compound	space group	functional	distance to the convex hull [meV/atom]	cohesive energy [eV per atom]	calculated density [g/cm3]	ΔEf with SOC [eV per atom]
IrLaNa2H8	P-3m1, #164	DFT-r2SCAN	54	3.15	4.89	-0.493